c-Si, substitutional Al impurity neighboring an interstitial Na atom, charge 0, atom: Al with 4 Si at 2.36 to 2.51 Å and 1 Na at 2.53 Å, part of the defect / HSE06 ΔSCF on r2SCAN geometries (remark: such values missed their lab check, which had only other elements; one k-point can split like atoms by about 0.3 eV) / Al 2p XPS chemical shift vs. Al on the Si site (q = -1) 0.64 eV
bare Co(0001), surface Co atom (bonded to 9 Co, and to Cl of the adsorbate; 0.1 Å above the adsorbate-free surface's top heavy atom; one of 6 alike) beside reacted MoCl5 (split into Cl4Mo (on Co) and Cl (on Co)), coverage 1.19 per nm² / PBEsol ΔSCF on r2SCAN+rVV10 geometries (remark: its lab check passed, but had no case like this; its calibration, in a metal, may not carry over; other products may be lower; about the mean of a spin-split line) / BE(Co 2p3/2) relative to the Fermi edge with single-line experimental calibration 778.11 eV
P42/nmc-phase ZrO2 whose cation sites are 6.25% Al and whose O sites are 1.56% vacant, the vacancies compensating the dopant, +1% biaxial strain relative to the polar phase's (111) plane, lowest-energy orientation for this phase, one Zr30Al2O63 SQS cell / r2SCAN (remark: not checked against measurements; the tetragonal cell is distorted, and is tetragonal only on average) / average high-frequency dielectric constant ε_∞ 4.92
BuNH2 adsorbed on bare monoclinic WO3(001), undissociated, 0.92 molecules/nm² / rev-vdW-DF2//r2SCAN+rVV10 / ΔE_ads (negative means binding) -1.64 eV
gaseous SeO⁻, doublet, anion of: selenium monoxide / ωB97X-D3(BJ) / zero point energy (ZPE) 0.050 eV / harmonic vibrational frequency 802 1/cm
WRh3 in No. 194, (0001) surface orientation, [11-20] transport direction, no grain boundaries, purely diffuse surface scattering / r2SCAN + a Boltzmann size-effect model (remark: not checked against measurements; its bulk resistivity comes from a calculation that missed its lab check) / electrical resistivity as a 5 nm thin film at 295 K 32.1 μΩ-cm / electrical resistivity as a 10 nm thin film at 295 K 27.7 μΩ-cm / electrical resistivity as a 20 nm thin film at 295 K 25.3 μΩ-cm
a free-standing (001) film of 6 cation layers cut from polar orthorhombic (Pca21) HfO2, polar axis c, with 2 × (O added as a peroxide) on each face per 26 Å² cell, faces named by its polarization as cut / r2SCAN+rVV10 (remark: not checked against measurements; the film left that phase as it relaxed, and what it became depends on the search; rough) / singlet-to-triplet excitation energy 3.1 eV
capacitor at V = 0 (film: wurtzite GaN (0001), both electrodes: TaC (111) with Ta termination), thickness 8 cation planes, NaCl-type TaC strained to the film, monodomain / PBEsol with a finer k-mesh on r2SCAN+rVV10 geometries (remark: the same calculation in HSE06 missed its lab check; an interface reacted; a band edge is near the Fermi level in r2SCAN+rVV10, so carriers may spill into the film; in GaN, electron barriers came out too high and hole barriers too low) / n-type Schottky barrier with polarisation pointing away from the interface 0.35 eV / electron barrier height for polarization directed toward the interface -0.06 eV / p-type Schottky barrier with polarisation pointing away from the interface 1.57 eV / φ_Bp at the interface where P points from the film into the electrode 1.99 eV
isolated slab with 8 metal-atom layers built from bulk ferroelectric Pca21 ZrO2 in the (100) orientation, polar c axis, 2 O replaced with F (2 F per O) on each face of a 26 Å² surface cell / r2SCAN+rVV10 (remark: not checked against measurements) / cation sublattice layer spacing L1–L2 (L1 at the surface, both faces averaged) 2.662 Å / cation sublattice layer spacing L2–L3 (L1 at the surface, both faces averaged) 2.635 Å / cation sublattice layer spacing L3–L4 (L1 at the surface, both faces averaged) 2.635 Å / cation sublattice layer spacing L4–L5 (L1 at the surface, both faces averaged) 2.635 Å
InGaZnO4 in a low-density amorphous state at 5.53 g/cm³, O atom (bonded to 1 In, 1 Ga and 1 Zn; 3.84 Å from the defect) at interstitial H (charge -1; as a hydroxyl; nearest metals In at 2.5 Å, In at 2.7 Å, Ga at 2.9 Å, In at 3.0 Å and Ga at 3.0 Å) / r2SCAN (remark: such values missed their lab check; a learned potential made the glass; it may ionize in a larger cell; metals trap two of the electrons, and in HSE06 such forms are almost never as stable as charge +1) / electric quadrupole coupling constant C_Q of the O-17 nucleus 5.01 MHz / electric-field-gradient (EFG) asymmetry η 0.69
2×1-reconstructed Ge(100) with both atoms of each dimer terminated by one H apiece, Ge2H6 adsorbed, lateral cell area: 1.28 nm² / ωB97M-V//r2SCAN+rVV10 (remark: not checked against measurements) / E_ads of the molecule (negative = bound) -0.51 eV
amorphous silicon oxycarbide with 9% C and no H (modelled as Si42C10O64), one NO molecule, at one cell's bottleneck, in a ring of 10 Si, 1 C and 9 O atoms, centred 2.35 Å from the nearest atom of the undisturbed glass, closest contact N to O 2.46 Å / rev-vdW-DF2 on r2SCAN+rVV10 geometries (remark: not checked against measurements; the glass is a bond-switching model; the search can miss sites where the gas takes an electron or reacts) / permeation barrier (highest point on the lowest-barrier path through the glass, relative to the free gas) 0.44 eV / energy barrier for diffusion along the easiest path through the glass (highest point minus lowest-energy site) 0.79 eV
Cl on the bare amorphous Al2O3 surface, coverage of 0.90 × 10¹⁴ cm⁻² / rev-vdW-DF2//r2SCAN+rVV10 (remark: not checked against measurements; one small patch, and a learned potential made the glass) / ΔE_ads (negative means binding) -1.73 eV / adsorption energy using one-half the total energy of free Cl2 as the zero -0.32 eV
reaction C2H6* → 2 CH3* on Al-terminated γ-TiAl(110) / rev-vdW-DF2 (remark: not checked against measurements) / energy change of the surface reaction, each species adsorbed on its own 0.66 eV
tetragonal Mo5Si3 / rev-vdW-DF2 (remark: not checked against measurements) / Gibbs formation energy at 200 °C, harmonic phonons -0.369 eV/atom / Gibbs formation energy at 300 °C, harmonic phonons -0.369 eV/atom / Gibbs formation energy at 400 °C, harmonic phonons -0.369 eV/atom
C in Fd-3m, interstitial Cl, charge -1, no free-carrier scattering / HSE06 (partly with r2SCAN force constants) + T-matrix and Boltzmann transport (remark: the same calculation in r2SCAN missed its lab check on dopants that give free carriers; from a small supercell, whose images affect the defect strongly) / 300 K lattice thermal conductivity at a defect density of 1E17 cm-3 2600 W m-1 K-1 / lattice thermal conductivity at 300 K for a defect concentration of 1 × 10¹⁸ cm⁻³ 2430 W m-1 K-1 / phonon contribution to the thermal conductivity at 300 K with 1 × 10¹⁹ defects per cm³ 1650 W m-1 K-1 / phononic thermal conductivity at 300 K with 1 × 10²⁰ defects per cubic centimeter 674 W m-1 K-1 / phonon heat conductivity for 1 × 10²¹ defects per cubic centimeter at 300 K 247 W m-1 K-1